First-principles data

MnNa2GeSe4 (I-4, tetragonal) by r2SCAN+rVV10 → distance to the next valence band of its spin 0.46 eV
12R-Ru3ZrBa4O12 by r²SCAN → distance to the next valence band of its spin 0.00 eV